r²SCAN predicts that hydrogen at an interstitial site (H_i) in L12 CoNi3 has a binding energy of an extra hydrogen atom to the host lattice of -0.22 eV, an effective volume of one added hydrogen atom of 2.4 Å³, a H-induced change in net cell magnetic moment (one atom added) of -0.41 μ_B and a drop in the cell's total magnetization with one H atom added of 0.41 μ_B.

r²SCAN gives hydrogen at an interstitial site (H_i) in orthorhombic Ti2Ge3As (Cmcm) (remark: in a cell of 24 atoms) a binding energy of an extra hydrogen atom to the host lattice of -0.63 eV and an effective volume of one added hydrogen atom of 3.8 Å³.

r²SCAN predicts that hydrogen at an interstitial site (H_i) in orthorhombic Mn6Co5Ga intermetallic (Cmmm) has a binding energy of an extra hydrogen atom to the host lattice of 0.16 eV and an effective volume of one added hydrogen atom of 4.4 Å³.

r²SCAN predicts that hydrogen at an interstitial site (H_i) in orthorhombic ZnInSbTe (Pmn21) has a binding energy of an extra hydrogen atom to the host lattice of -1.76 eV, an effective volume of one added hydrogen atom of 23.5 Å³ and a H-induced change in net cell magnetic moment (one atom added) of 0.00 μ_B.

r²SCAN predicts that hydrogen at an interstitial site (H_i) in rhombohedral Li3Au28Zn18In7 intermetallic (R3) has a binding energy of an extra hydrogen atom to the host lattice of -0.63 eV, an effective volume of one added hydrogen atom of 7.9 Å³ and a H-induced change in net cell magnetic moment (one atom added) of 0.00 μ_B.

r²SCAN predicts that hydrogen at an interstitial site (H_i) in rhombohedral La2Mg16Al intermetallic (R3m) has a binding energy of an extra hydrogen atom to the host lattice of 0.12 eV, an effective volume of one added hydrogen atom of -1.9 Å³ and a H-induced change in net cell magnetic moment (one atom added) of 0.00 μ_B.

r²SCAN predicts that hydrogen at an interstitial site (H_i) in orthorhombic Zr4N (zirconium nitride) (Cmce) has a binding energy of an extra hydrogen atom to the host lattice of 0.89 eV, an effective volume of one added hydrogen atom of 2.4 Å³ and a H-induced change in net cell magnetic moment (one atom added) of 0.00 μ_B.

r²SCAN predicts that hydrogen at an interstitial site (H_i) in hexagonal tantalum mononitride (P-6) has a binding energy of an extra hydrogen atom to the host lattice of -1.20 eV, an effective volume of one added hydrogen atom of 2.1 Å³ and a H-induced change in net cell magnetic moment (one atom added) of 0.00 μ_B.

r²SCAN gives hydrogen at an interstitial site (H_i) in tetragonal Re16Al16Si15As (P4mm) a binding energy of an extra hydrogen atom to the host lattice of -1.62 eV, an effective volume of one added hydrogen atom of 3.7 Å³ and a H-induced change in net cell magnetic moment (one atom added) of 0.00 μ_B.

r²SCAN+rVV10 predicts that hydrogen at an interstitial site (H_i) in monoclinic Na2LuBiTe4 (sodium lutetium bismuth telluride) (P2/m) has a binding energy of an extra hydrogen atom to the host lattice of -1.71 eV and an effective volume of one added hydrogen atom of 3.7 Å³.

r²SCAN predicts that hydrogen at an interstitial site (H_i) in tetragonal NaTl9Te6 (sodium thallium telluride) (I4/m) (remark: in a cell of 16 atoms) has a binding energy of an extra hydrogen atom to the host lattice of -0.06 eV and an effective volume of one added hydrogen atom of 23.1 Å³.

r²SCAN gives hydrogen at an interstitial site (H_i) in tetragonal ScMgSbTe (P4/mmm) a binding energy of an extra hydrogen atom to the host lattice of -1.05 eV and an effective volume of one added hydrogen atom of 2.2 Å³.

r²SCAN gives hydrogen at an interstitial site (H_i) in tetragonal CsIr2Al9 intermetallic (P4/mbm) a binding energy of an extra hydrogen atom to the host lattice of 0.45 eV, an effective volume of one added hydrogen atom of 0.2 Å³ and a H-induced change in net cell magnetic moment (one atom added) of 0.00 μ_B.

r²SCAN predicts that hydrogen at an interstitial site (H_i) in hexagonal ErMgPd intermetallic (P-62m) (remark: 4f moments left out) has a binding energy of an extra hydrogen atom to the host lattice of 0.45 eV, an effective volume of one added hydrogen atom of 2.5 Å³ and a H-induced change in net cell magnetic moment (one atom added) of 0.00 μ_B.

r²SCAN predicts that interstitial H in Mn2Fe3Ge3 (Cmcm) has a binding energy of an extra hydrogen atom to the host lattice of -0.14 eV, an effective volume of one added hydrogen atom of -2.5 Å³, a H-induced change in net cell magnetic moment (one atom added) of -1.13 μ_B and a drop in the cell's total magnetization with one H atom added of 1.13 μ_B.

r²SCAN gives hydrogen at an interstitial site (H_i) in monoclinic Co2SnGe (cobalt tin germanide) (P21/c) (remark: in a cell of 16 atoms, may include the filling of a band) a binding energy of an extra hydrogen atom to the host lattice of -0.14 eV.

r²SCAN predicts that hydrogen at an interstitial site (H_i) in hexagonal TiVMoN3 (titanium vanadium molybdenum nitride) (P-6) has a binding energy of an extra hydrogen atom to the host lattice of -0.84 eV, an effective volume of one added hydrogen atom of 2.1 Å³ and a H-induced change in net cell magnetic moment (one atom added) of 0.00 μ_B.

r²SCAN gives hydrogen at an interstitial site (H_i) in monoclinic Hf2Zr2C3 (hafnium zirconium carbide) (C2/m) a binding energy of an extra hydrogen atom to the host lattice of 0.85 eV, an effective volume of one added hydrogen atom of -0.4 Å³ and a H-induced change in net cell magnetic moment (one atom added) of 0.00 μ_B.

r²SCAN gives interstitial H in CoRh4Cd2SiB2 (P4/mbm) a binding energy of an extra hydrogen atom to the host lattice of -0.87 eV, an effective volume of one added hydrogen atom of 4.2 Å³ and a H-induced change in net cell magnetic moment (one atom added) of 0.49 μ_B.

r²SCAN predicts that interstitial H in WN2 (P-6m2) (remark: may include the filling of a band) has a binding energy of an extra hydrogen atom to the host lattice of -2.42 eV.

r²SCAN predicts that hydrogen at an interstitial site (H_i) in rhombohedral Ti4MoC5 (titanium molybdenum carbide) (R-3m) has a binding energy of an extra hydrogen atom to the host lattice of -1.11 eV, an effective volume of one added hydrogen atom of 2.6 Å³ and a H-induced change in net cell magnetic moment (one atom added) of 0.00 μ_B.

r²SCAN gives hydrogen at an interstitial site (H_i) in triclinic Fe7Co4Ga intermetallic (P-1) a binding energy of an extra hydrogen atom to the host lattice of -0.44 eV, an effective volume of one added hydrogen atom of 3.1 Å³, a H-induced change in net cell magnetic moment (one atom added) of -0.02 μ_B and a drop in the cell's total magnetization with one H atom added of 0.02 μ_B.

r²SCAN predicts that hydrogen at an interstitial site (H_i) in monoclinic Dy3NiPd intermetallic (C2/m) (remark: 4f moments left out) has a binding energy of an extra hydrogen atom to the host lattice of 1.01 eV, an effective volume of one added hydrogen atom of 2.1 Å³ and a H-induced change in net cell magnetic moment (one atom added) of -0.74 μ_B.

r²SCAN predicts that hydrogen at an interstitial site (H_i) in hexagonal Sc3Ti2Pt3 intermetallic (P63/mcm) has a binding energy of an extra hydrogen atom to the host lattice of 1.06 eV and an effective volume of one added hydrogen atom of -3.4 Å³.